Calculated properties

[HSE06 + spin-orbit coupling] GaAs/Si0.03125Ge0.84375Sn0.125 on Ge(110) (remark: this method failed a lab check: barrier for electrons): conduction band discontinuity ΔE_c (positive if higher in Si₀.₀₃₁₂₅Ge₀.₈₄₃₇₅Sn₀.₁₂₅) = -0.167 eV
[a dielectric-dependent hybrid + spin-orbit coupling] β-Ga2O3/β-Al1.25Ga0.75O3 on β-Al0.5Ga1.5O3(010): conduction band discontinuity ΔE_c (positive if higher in β-Al₁.₂₅Ga₀.₇₅O₃) = 1.328 eV, calculated band gap E_g of β-Ga₂O₃ = 5.159 eV, calculated band gap E_g of β-Al₁.₂₅Ga₀.₇₅O₃ = 6.528 eV
[HSE06 + spin-orbit coupling] In₀.₁₂₅Ga₀.₈₇₅As₀.₀₆₂₅P₀.₉₃₇₅/Al₀.₅₆₂₅Ga₀.₄₃₇₅As₀.₁₈₇₅P₀.₈₁₂₅ heterostructure, pseudomorphic on GaP(001): conduction band discontinuity ΔE_c (positive if higher in Al₀.₅₆₂₅Ga₀.₄₃₇₅As₀.₁₈₇₅P₀.₈₁₂₅) = -0.300 eV, valence band discontinuity ΔE_v (positive if higher in In₀.₁₂₅Ga₀.₈₇₅As₀.₀₆₂₅P₀.₉₃₇₅) = 0.297 eV, calculated band gap E_g of In₀.₁₂₅Ga₀.₈₇₅As₀.₀₆₂₅P₀.₉₃₇₅ = 2.047 eV, calculated band gap E_g of Al₀.₅₆₂₅Ga₀.₄₃₇₅As₀.₁₈₇₅P₀.₈₁₂₅ = 2.044 eV
[HSE06 + spin-orbit coupling] AlAs0.1875Sb0.8125/In0.8125Ga0.1875As on InAs(001): conduction band discontinuity ΔE_c (positive if higher in In₀.₈₁₂₅Ga₀.₁₈₇₅As) = -1.256 eV, valence band discontinuity ΔE_v (positive if higher in AlAs₀.₁₈₇₅Sb₀.₈₁₂₅) = 0.046 eV, calculated band gap E_g of AlAs₀.₁₈₇₅Sb₀.₈₁₂₅ = 1.472 eV, calculated band gap E_g of In₀.₈₁₂₅Ga₀.₁₈₇₅As = 0.262 eV
[HSE06 + spin-orbit coupling] In0.75Ga0.25P/In0.5Al0.1875Ga0.3125As on InP(001): conduction band discontinuity ΔE_c (positive if higher in In₀.₅Al₀.₁₈₇₅Ga₀.₃₁₂₅As) = -0.155 eV, valence band discontinuity ΔE_v (positive if higher in In₀.₇₅Ga₀.₂₅P) = -0.252 eV, calculated band gap E_g of In₀.₇₅Ga₀.₂₅P = 1.337 eV, calculated band gap E_g of In₀.₅Al₀.₁₈₇₅Ga₀.₃₁₂₅As = 0.931 eV
[HSE06 + spin-orbit coupling] In₀.₈₁₂₅Al₀.₀₆₂₅Ga₀.₁₂₅Sb/InSb heterostructure, pseudomorphic on InSb(001): conduction band discontinuity ΔE_c (positive if higher in InSb) = 0.002 eV, valence band discontinuity ΔE_v (positive if higher in In₀.₈₁₂₅Al₀.₀₆₂₅Ga₀.₁₂₅Sb) = 0.021 eV, calculated band gap E_g of In₀.₈₁₂₅Al₀.₀₆₂₅Ga₀.₁₂₅Sb = 0.055 eV, calculated band gap E_g of InSb = 0.077 eV
[HSE06 + spin-orbit coupling] InAs₀.₃₁₂₅P₀.₆₈₇₅/In₀.₇₅Ga₀.₂₅As₀.₆₂₅P₀.₃₇₅ heterostructure, pseudomorphic on InP(001): conduction band discontinuity ΔE_c (positive if higher in In₀.₇₅Ga₀.₂₅As₀.₆₂₅P₀.₃₇₅) = -0.100 eV, valence band discontinuity ΔE_v (positive if higher in InAs₀.₃₁₂₅P₀.₆₈₇₅) = -0.100 eV, calculated band gap E_g of InAs₀.₃₁₂₅P₀.₆₈₇₅ = 1.020 eV, calculated band gap E_g of In₀.₇₅Ga₀.₂₅As₀.₆₂₅P₀.₃₇₅ = 0.820 eV
[HSE06 + spin-orbit coupling] AlAs₀.₅P₀.₅/In₀.₃₇₅Al₀.₆₂₅P heterostructure, pseudomorphic on AlAs₀.₄₃₇₅P₀.₅₆₂₅(001): conduction band discontinuity ΔE_c (positive if higher in In₀.₃₇₅Al₀.₆₂₅P) = 0.093 eV, valence band discontinuity ΔE_v (positive if higher in AlAs₀.₅P₀.₅) = 0.000 eV, calculated band gap E_g of AlAs₀.₅P₀.₅ = 2.050 eV, calculated band gap E_g of In₀.₃₇₅Al₀.₆₂₅P = 2.143 eV
[a dielectric-dependent hybrid + spin-orbit coupling] LaSc₀.₇₅In₀.₂₅O₃/SrZr₀.₂₅Hf₀.₇₅O₃ heterostructure, pseudomorphic on LaSc₀.₇₅In₀.₂₅O₃(001) (remark: this method failed a lab check: barrier for electrons): conduction band discontinuity ΔE_c (positive if higher in SrZr₀.₂₅Hf₀.₇₅O₃) = -0.679 eV
[HSE06 + spin-orbit coupling] In₀.₅₆₂₅Al₀.₄₃₇₅As/GaAs₀.₅Sb₀.₅ heterostructure, pseudomorphic on InP(001): conduction band discontinuity ΔE_c (positive if higher in GaAs₀.₅Sb₀.₅) = 0.062 eV, valence band discontinuity ΔE_v (positive if higher in In₀.₅₆₂₅Al₀.₄₃₇₅As) = -0.614 eV, calculated band gap E_g of In₀.₅₆₂₅Al₀.₄₃₇₅As = 1.293 eV, calculated band gap E_g of GaAs₀.₅Sb₀.₅ = 0.741 eV
[HSE06 + spin-orbit coupling] In0.1875Al0.8125N/GaN on GaN(10−10): conduction band discontinuity ΔE_c (positive if higher in GaN) = -0.217 eV, calculated band gap E_g of In₀.₁₈₇₅Al₀.₈₁₂₅N = 3.589 eV, calculated band gap E_g of GaN = 3.222 eV
[HSE06 + spin-orbit coupling] Al0.8125Ga0.1875As/AlAs on GaAs(001): conduction band discontinuity ΔE_c (positive if higher in AlAs) = -0.108 eV, valence band discontinuity ΔE_v (positive if higher in Al₀.₈₁₂₅Ga₀.₁₈₇₅As) = 0.112 eV, calculated band gap E_g of Al₀.₈₁₂₅Ga₀.₁₈₇₅As = 1.967 eV, calculated band gap E_g of AlAs = 1.971 eV
[HSE06 + spin-orbit coupling] InAs₀.₄₃₇₅P₀.₅₆₂₅/In₀.₁₈₇₅Al₀.₈₁₂₅As heterostructure, pseudomorphic on InP(110): conduction band discontinuity ΔE_c (positive if higher in In₀.₁₈₇₅Al₀.₈₁₂₅As) = 0.673 eV, valence band discontinuity ΔE_v (positive if higher in InAs₀.₄₃₇₅P₀.₅₆₂₅) = 0.192 eV, calculated band gap E_g of InAs₀.₄₃₇₅P₀.₅₆₂₅ = 0.919 eV, calculated band gap E_g of In₀.₁₈₇₅Al₀.₈₁₂₅As = 1.784 eV
[HSE06 + spin-orbit coupling] In₀.₀₆₂₅Al₀.₅Ga₀.₄₃₇₅As₀.₁₈₇₅Sb₀.₈₁₂₅/GaSb heterostructure, pseudomorphic on InAs₀.₈₁₂₅P₀.₁₈₇₅(001): conduction band discontinuity ΔE_c (positive if higher in GaSb) = -0.237 eV, valence band discontinuity ΔE_v (positive if higher in In₀.₀₆₂₅Al₀.₅Ga₀.₄₃₇₅As₀.₁₈₇₅Sb₀.₈₁₂₅) = -0.345 eV, calculated band gap E_g of In₀.₀₆₂₅Al₀.₅Ga₀.₄₃₇₅As₀.₁₈₇₅Sb₀.₈₁₂₅ = 1.217 eV, calculated band gap E_g of GaSb = 0.634 eV
[HSE06 + spin-orbit coupling] In₀.₃₇₅Al₀.₆₂₅As₀.₆₂₅P₀.₃₇₅/Al₀.₈₁₂₅Ga₀.₁₈₇₅As heterostructure, pseudomorphic on Al₀.₈₁₂₅Ga₀.₁₈₇₅As(110): conduction band discontinuity ΔE_c (positive if higher in Al₀.₈₁₂₅Ga₀.₁₈₇₅As) = 0.102 eV, valence band discontinuity ΔE_v (positive if higher in In₀.₃₇₅Al₀.₆₂₅As₀.₆₂₅P₀.₃₇₅) = 0.088 eV, calculated band gap E_g of In₀.₃₇₅Al₀.₆₂₅As₀.₆₂₅P₀.₃₇₅ = 1.792 eV, calculated band gap E_g of Al₀.₈₁₂₅Ga₀.₁₈₇₅As = 1.982 eV
[HSE06 + spin-orbit coupling] ZnSe₀.₆₈₇₅Te₀.₃₁₂₅/Zn₀.₉₃₇₅Cd₀.₀₆₂₅Se heterostructure, pseudomorphic on ZnSe₀.₆₈₇₅Te₀.₃₁₂₅(001): conduction band discontinuity ΔE_c (positive if higher in Zn₀.₉₃₇₅Cd₀.₀₆₂₅Se) = -0.162 eV, valence band discontinuity ΔE_v (positive if higher in ZnSe₀.₆₈₇₅Te₀.₃₁₂₅) = 0.393 eV, calculated band gap E_g of ZnSe₀.₆₈₇₅Te₀.₃₁₂₅ = 1.869 eV, calculated band gap E_g of Zn₀.₉₃₇₅Cd₀.₀₆₂₅Se = 2.100 eV
[HSE06 + spin-orbit coupling] In0.0625Al0.3125Ga0.625P/GaP on GaP(001): conduction band discontinuity ΔE_c (positive if higher in GaP) = 0.201 eV, valence band discontinuity ΔE_v (positive if higher in In₀.₀₆₂₅Al₀.₃₁₂₅Ga₀.₆₂₅P) = -0.148 eV, calculated band gap E_g of In₀.₀₆₂₅Al₀.₃₁₂₅Ga₀.₆₂₅P = 2.166 eV, calculated band gap E_g of GaP = 2.218 eV
[HSE06 + spin-orbit coupling] CdSe₀.₇₅Te₀.₂₅/CdS₀.₂₅Se₀.₆₂₅Te₀.₁₂₅ heterostructure, pseudomorphic on GaSb(110): conduction band discontinuity ΔE_c (positive if higher in CdS₀.₂₅Se₀.₆₂₅Te₀.₁₂₅) = -0.098 eV, valence band discontinuity ΔE_v (positive if higher in CdSe₀.₇₅Te₀.₂₅) = 0.266 eV, calculated band gap E_g of CdSe₀.₇₅Te₀.₂₅ = 1.158 eV, calculated band gap E_g of CdS₀.₂₅Se₀.₆₂₅Te₀.₁₂₅ = 1.326 eV
[HSE06 + spin-orbit coupling] AlAs₀.₅Sb₀.₅/InAs heterostructure, pseudomorphic on GaSb(001): conduction band discontinuity ΔE_c (positive if higher in InAs) = -1.071 eV, valence band discontinuity ΔE_v (positive if higher in AlAs₀.₅Sb₀.₅) = 0.014 eV, calculated band gap E_g of AlAs₀.₅Sb₀.₅ = 1.320 eV, calculated band gap E_g of InAs = 0.263 eV
[a dielectric-dependent hybrid + spin-orbit coupling] PbTiO₃/LaScO₃ heterostructure, pseudomorphic on GdScO₃(001) (remark: this method failed a lab check: barrier for electrons): conduction band discontinuity ΔE_c (positive if higher in LaScO₃) = 2.786 eV
[a dielectric-dependent hybrid + spin-orbit coupling] LaScO₃/PbHf₀.₅Ge₀.₅O₃ heterostructure, pseudomorphic on LaScO₃(001) (remark: this method failed a lab check: barrier for electrons): conduction band discontinuity ΔE_c (positive if higher in PbHf₀.₅Ge₀.₅O₃) = -2.223 eV
[HSE06 + spin-orbit coupling] CdS₀.₄₃₇₅Se₀.₅₆₂₅/Zn₀.₁₂₅Mg₀.₈₇₅Se heterostructure, pseudomorphic on GaSb(001): conduction band discontinuity ΔE_c (positive if higher in Zn₀.₁₂₅Mg₀.₈₇₅Se) = 1.087 eV, valence band discontinuity ΔE_v (positive if higher in CdS₀.₄₃₇₅Se₀.₅₆₂₅) = 0.417 eV, calculated band gap E_g of CdS₀.₄₃₇₅Se₀.₅₆₂₅ = 1.574 eV, calculated band gap E_g of Zn₀.₁₂₅Mg₀.₈₇₅Se = 3.078 eV
[HSE06 + spin-orbit coupling] In₀.₈₁₂₅Al₀.₁₈₇₅As/InP heterostructure, pseudomorphic on InP(001): conduction band discontinuity ΔE_c (positive if higher in InP) = 0.201 eV, valence band discontinuity ΔE_v (positive if higher in In₀.₈₁₂₅Al₀.₁₈₇₅As) = 0.432 eV, calculated band gap E_g of In₀.₈₁₂₅Al₀.₁₈₇₅As = 0.751 eV, calculated band gap E_g of InP = 1.384 eV
[HSE06 + spin-orbit coupling] GaSb/In₀.₆₂₅Ga₀.₃₇₅As heterostructure, pseudomorphic on GaSb(110): conduction band discontinuity ΔE_c (positive if higher in In₀.₆₂₅Ga₀.₃₇₅As) = -1.025 eV, valence band discontinuity ΔE_v (positive if higher in GaSb) = 0.491 eV, calculated band gap E_g of GaSb = 0.593 eV, calculated band gap E_g of In₀.₆₂₅Ga₀.₃₇₅As = 0.059 eV